First-principles data

## zirconium substituted for hafnium at the head-to-tail 90° domain wall on the (011) plane of Hf0.5Zr0.5O2 (space group Pca2_1), a twin that exchanges b and c, by the operation (a,c,b), cations ordered in planes that alternate along a, charge 0, defect at (0, 0, 0) of the non-polar parent's cell, one defect per 75 Å² of wall
r2SCAN+rVV10 results
remark: not checked against measurements
defect binding energy at the domain wall, where positive values favour binding: 0.004 eV
absolute value of the defect energy difference between the two domains: 0.000 eV

## gaseous [Mo(OMe)4]2
ωB97M-V//PBE0-D3(BJ) results
remark: spin-contaminated; a ground state's spin is unsure
energy of the quintet relative to the singlet: 4.9 kJ/mol

## Cl in place of one N atom 2.4 Å below the N-terminated ε-TaN(10-11) surface
rev-vdW-DF2 results
remark: this method missed its lab check on pure metals; metastable, as the impurity lies over 1 eV lower away from the site
substitution energy (Cl taken from gaseous HCl minus ½ H2, N returned to gaseous NH3 minus 3/2 H2): 5.36 eV
energy of the impurity at this site relative to the same kind of site 4.8 Å deep (negative means more stable here): -0.33 eV

## Ga-As bond-breaking step in wet etching of GaAs (modeled by the Ga(OH)2(H2O)-AsH2 cluster) by liquid water, microsolvated by 3 additional waters, hydrolysis in pure water
ωB97M-V/C-PCM//B3LYP-D4 results
remark: this method missed its lab check; includes the metal's uptake of water; the metal may hold too few waters
ΔG(separated reactants → reactant complex) at 25 °C: -11.4 kJ mol⁻¹
free energy of activation for step 1 (hydrogen transfer) relative to the separate reactants at 25 °C: 79.2 kJ mol⁻¹
ΔG(separated reactants → intermediate) at 25 °C (bond intact, no new groups on the metal other than aqua ligands): 52.8 kJ mol⁻¹
relative Gibbs energy of the post-reaction complex (25 °C, separated reactants as zero): 5.3 kJ mol⁻¹

## α-quartz SiO2 (P3221), interstitial B, charge +3, atom: O with 1 B at 1.51 Å and 2 Si at 1.74 to 1.77 Å, 1.5 Å from the defect
r2SCAN ΔSCF results
remark: such values missed their lab check
O 1s XPS chemical shift relative to the defect-free host: 5.24 eV
initial-state contribution to the O 1s core-level shift relative to the perfect crystal: 5.46 eV
final-state contribution to the O 1s core-level shift relative to the perfect crystal: -0.22 eV

## perovskite SrTiO3 with 1 Ti replaced by Zr in a supercell of 4 formula units, film orientation: (001), biaxial strain: +3%, SG: P1, axes: pseudocubic, a ≤ b
PBEsol results
remark: not checked against measurements; for one orientation of the dopants
a-axis length: 4.066 Å
b-axis length: 4.066 Å
lattice constant c: 3.856 Å
formula unit volume V_fu: 63.73 Å³
average cation–anion–cation bond angle between linked octahedra: 163.4 °
max(abs(α − 90°), abs(β − 90°), abs(γ − 90°)): 0.1 °

## theta-Al2O3, complex of a hafnium atom occupying an aluminum lattice site and a silicon atom occupying an aluminum lattice site (HfAl–SiAl), charge state 0, Cs symmetry
r²SCAN results
mean Si–O distance (defect Si to 3 O neighbours): 1.718 Å
total spin magnetic moment: 0 μ_B

## reaction SiH2Cl2* → SiH2Cl* + Cl* on Co/Si-terminated CoSi(100) precovered with 8.5 Cl per nm², surface cell area 1.17 nm²
rev-vdW-DF2 results
remark: the layer rearranges into a higher form than its reference, and a lower one may exist
d_TS(Si-Cl), breaking bond: 3.37 Å
imaginary frequency of the transition state (magnitude, rigid slab): 32 cm-1
net QTAIM charge on the adsorbate in the transition state: -0.25 e
ZPE correction to the forward barrier: -0.01 eV

## Si cluster model SiH(SiH3)2-H undergoing Si-H oxidation by aqueous ClO⁻, 3 additional explicit water molecules, 1 M etchant, stepwise oxidation
ωB97M-V/SMD//B3LYP-D4 results
remark: this method missed its lab check; the change with temperature is unreliable
effective activation Gibbs energy at 80 °C (maximum rise above the lowest preceding minimum, reactants included): 108.9 kJ mol⁻¹
log10 of the per-bond transition state theory rate in s⁻¹ at 80 °C in 1 M etchant: -3.2

## amorphous oxide with a metal composition of In:Ga:Zn = 2:1:1, O atom (bonded to 1 In, 1 Ga and 2 Zn; 3.67 Å from the defect) at an O vacancy holding one H (charge -1; as H on metal; the missing O was bonded to 1 Ga and 2 Zn; nearest metals Zn at 1.6 Å, Ga at 1.6 Å, Zn at 2.2 Å, Zn at 2.6 Å and In at 3.3 Å)
r²SCAN results
remark: such values missed their lab check; a learned potential made the glass; the structure isn't a minimum in HSE06; it may ionize in a larger cell; metals trap two of the electrons, and in HSE06 such forms are almost never as stable as charge +1
C_Q(¹⁷O): -3.51 MHz
η_Q: 0.48

## clean silicon (001) 2×1 surface with one germanium atom in the nearest like top-layer site not bonded to the site, reaction Si2H6(g) → Si2H5* + H* (dissociative adsorption) at the two atoms of one dimer (bare Si and bare Si), 2.36 nm² surface cell
rev-vdW-DF2//r2SCAN+rVV10 results
remark: r2SCAN+rVV10 missed its lab check on barriers
activation energy with respect to the adsorbed reactant: 0.28 eV
TS energy vs. separated reactants: -0.32 eV
reverse reaction barrier: 1.95 eV
overall kinetic barrier (largest cumulative energy climb between any state and a later one): 0.28 eV

## Pd3Be (Cmcm), r2SCAN structure, axes a < c < b
HSE06 results
G/A (ballistic) across (111): 0.676 ×10¹⁵ S/m²

## a-HfO2 (6.7 OH/nm²), reaction O-H* + HfCp2Cl2 → O-Hf(C5H5)Cl2* + CpH (HfCp2Cl2 = dichlorobis(cyclopentadienyl)hafnium) at a full inhibitor layer of (dimethylamino)trimethylsilane (bound by SiMe3(NMe2) + H* → SiC3H9* + C2H7N; 2.5 per nm²), 1.19 nm² supercell
r2SCAN+rVV10 results
remark: not checked against measurements; from a constrained structure, not a true saddle; one patch of a glass that a learned potential made
apparent activation energy relative to the separated reactants: 2.03 eV
energy barrier with respect to the adsorbed state: 2.82 eV
TS energy on the inhibited surface relative to that on the uninhibited surface, each at its best site: 2.73 eV

## monoclinic Al7ScN8 (Cm), beryllium atom occupying a scandium lattice site (BeSc), ordered phase of the alloy
r2SCAN with HSE06 band edges + a polaron self-interaction correction results
remark: the host's gap may be too narrow; this method missed its lab check
(-1/0) level relative to the valence band maximum: 1.52 eV
(-1/0) level's depth below the conduction band minimum: 3.82 eV

## C2H6 on Ir(111) precovered with 0.25 ML O in fcc sites, (2×2) cell, 0.98 intact molecules per nm²
RPBE results
remark: not checked against measurements
adsorption energy, defined as E(adsorbate/surface) − E(surface) − E(free adsorbate): -0.02 eV

## gas-phase dissociative ionization e⁻ + SiPhF3 → SiF3 + Ph⁺ + 2 e⁻
ωB97M-V//ωB97X-D3(BJ) results
remark: not checked against measurements
thermochemical onset at 0 K: 12.85 eV

## TeF⁺ + O + 2e⁻ channel in electron ionization of gaseous TeOF
PBE0-D3(BJ)//ωB97X-D3(BJ) results
remark: not checked against measurements
thermochemical onset at 0 K: 13.00 eV

## hexagonal NiZr2P2 (P63/mmc), geometry optimized at the r²SCAN level
HSE06 results
G/A (ballistic) across (0001): 0.169 ×10¹⁵ S/m²
G/A (ballistic) across (10-10): 0.175 ×10¹⁵ S/m²
G/A (ballistic) across (11-20): 0.172 ×10¹⁵ S/m²
G/A (ballistic) across (10-11): 0.176 ×10¹⁵ S/m²

## Ge diffusion along the Σ9 (221)[1-10] symmetric tilt grain boundary in fcc Cu
RPBE results
remark: the same calculation in r2SCAN missed its lab check
Arrhenius activation energy for diffusion along [1-10], including any point-defect formation term: 0.83 eV
Arrhenius activation energy for diffusion along [11-4], including any point-defect formation term: 0.89 eV
activation energy difference relative to bulk diffusion, along the easiest direction: -0.68 eV
effective boundary activation energy with segregation, Q_gb + E_seg, minus the bulk activation energy (lowest-Q direction): -0.87 eV

## bare Ru(0001), reaction RuO4 → RuO3* + O* at a full inhibitor layer of methanethiol (bound by MeSH → CH3S* + ½ H2; 6.3 per nm²), less one molecule per cell,, 1.57 nm² cell
r2SCAN+rVV10 results
remark: not checked against measurements; the inhibitors move aside, over an unknown barrier
ΔE_r for forming the adsorbed products from the non-interacting reactants: -4.94 eV

## V_S + V_S (adjacent, same plane) in freestanding 1L GaS
r2SCAN+rVV10 results
charge state with the lowest formation energy at midgap E_F: 0.00 e

## Si(100)-(2×1), with one Cl on each dimer atom, etch step (*Si)2(*SiCl)Si• + ClF3(g) → (*Si)2(*SiCl)SiF + ClF2(g) (the dangling bond taking F from ClF3), 1.18 nm² cell
HSE06-D3(BJ)//r2SCAN+rVV10 results
remark: its k-points omit Γ, so the gap may be too wide
theoretical energy gap E_g of the thin slab with its surface states prior to the reaction: 1.48 eV
slab HOMO energy vs. vacuum before the reaction step: -6.32 eV
lowest unoccupied level of the slab relative to the vacuum level before reaction: -4.84 eV

## bare W(110), surface W atom (bonded to 10 W, and to S of the adsorbate; level with the adsorbate-free surface's top heavy atom; one of 2 alike) beside intact adsorbed PhSH, coverage 0.88 per nm²
r2SCAN+rVV10 results
remark: at best metastable, as a reacted form is lower
d_min(W–W): 2.66 Å
upper end of the W–W bond-length range: 3.19 Å
interatomic distance of the W-S bond (substrate to adsorbate): 2.41 Å

## an O vacancy with added H near the interface of amorphous HfO2 on amorphous InGaZnO4, 1.9 Å into the amorphous HfO2 from interface 1
r²SCAN results
remark: one site in one model; shallow levels aren't counted; the passivant doesn't stay bonded at the defect; includes a wider rearrangement of the stack
stable charge state across the a-InGaZnO4 band gap: 3 e

## 3C-SiC (F-43m), complex of a nitrogen atom occupying a carbon lattice site and a vacant carbon site (NC–VC), 3C polytype, charge 0, spin 1/2, about Cs symmetry, nucleus: Si with 4 C at 1.88 to 1.89 Å, 3.05 Å from the atom with the most spin, mean of 2 alike
DD-PBE0 on HSE06 geometries results
remark: the isotropic part lacks core polarization
²⁹Si isotropic hyperfine coupling constant: -9.40 MHz
b(²⁹Si) (A∥ = a + 2b): -1.37 MHz

## HF adsorbate on the clean (110) surface of tantalum, 0.81 intact molecules per nm²
r2SCAN+rVV10 results
remark: this method missed its lab check; at best metastable, as a reacted form is lower in r2SCAN+rVV10
adsorption energy, defined as E(adsorbate/surface) − E(surface) − E(free adsorbate): -0.42 eV

## t-phase (P42/nmc) ZrO2 with Si dopants on 12.5% of cation sites filling adjacent cation planes in turn, planes normal to b in the polar phase, unstrained Zr28Si4O64 supercell
r2SCAN+rVV10 results
remark: not checked against measurements
average ion-clamped dielectric constant ε_∞: 4.93

## isolated neutral C–Ag atom pair, lowest-energy state found, with respect to the isolated atoms
scalar-relativistic r2SCAN results
remark: not checked against measurements
interaction potential at an internuclear distance of 1.6 Å: -0.449 eV
interaction potential at an internuclear distance of 1.8 Å: -1.742 eV

## Si DB (back bonds: 2 Ge, 1 Si) near the HfO2/SiO2/Si0.75Ge0.25(001) interface (Si0.75Ge0.25 pseudomorphic to Si), 0.6 Å into the Si0.75Ge0.25 from interface 4, the lower (001) face of Si0.75Ge0.25 against SiO2, total charge 0, reaction: Si• + HF → Si-F + H
RPBE results
remark: one path at one site in one model; a route with other bond changes is lower; the released atom ends up bonded, not free; not checked against measurements
activation barrier in the forward direction: 1.49 eV
activation energy of the reverse reaction: 1.54 eV

## amorphous oxide with a metal composition of In:Ga:Zn = 4:1:1, O atom (bonded to 4 In at 2.08 to 2.50 Å), pristine structure from quench run 2
HSE06 on r2SCAN geometries results
remark: such values missed their lab check; a learned potential made the glass
C_Q(¹⁷O): -2.63 MHz

## gaseous Mg(NEtMe)(OH), name: (ethylmethylamido)(hydroxo)magnesium
ωB97M-V//ωB97X-D3(BJ) results
remark: not checked against measurements
vertical ionisation energy (VIE): 7.46 eV
adiabatic IE: 7.22 eV
electron affinity E(optimized neutral) − E(optimized anion): 0.22 eV
VDE (anion): 0.82 eV

## gaseous IrI, name: iridium monoiodide
PBE0-D3(BJ)//ωB97X-D3(BJ) results
remark: not checked against measurements; a ground state's spin is unsure
electron affinity E(optimized neutral) − E(optimized anion): 1.93 eV